MgSnN2 (magnesium tin nitride) in I-42d | r2SCAN (remark: signs depend on the cell's orientation) | piezoelectric stress constant (e14) 0.55 C m⁻² | piezoelectric stress constant (e36) 0.64 C m⁻²